DFT results

## Bi at the [1$\bar{1}$0] Σ19 (116) symmetric tilt grain boundary in bcc Mo, one solute atom per 0.61 nm²
DFT-r2SCAN results
remark: this method missed its lab check
solute segregation energy to the lowest-energy site from a substitutional site in bulk Mo (negative if bound): -2.05 eV